Simulation summary

LuAgS₂ (R3̄m, rhombohedral); PET-OMat-S (machine-learned potential); lowest zone-center optical phonon frequency (negative if imaginary) 23.75 cm⁻¹
Ti5C4O (R-3m); LDA; DOS within ~0.2 eV of EF 0.417 states/eV per atom
Ca2CoCuO4 (Immm), Immm order with 100% unlike pairs; BEEF-vdW (remark: doubtful: it includes the strain energy of another functional's geometry); enthalpy of formation -1.8 eV atom⁻¹
carbon diselenide (P6₃/mmc, hexagonal); HSE06 (remark: doubtful: it includes the strain energy of another functional's geometry); energy per atom referenced to the R3̄c structure 1112 meV atom⁻¹